Calculated properties

Co2SeS3 in R-3, #148 | DFT-r2SCAN | magnetic moment 0.33 μB/atom
Hg3Ge20Si3 in Pm-3n, #223 | DFT-r2SCAN | modulus of rigidity (G) 48 GPa | Young's modulus (Y) 117 GPa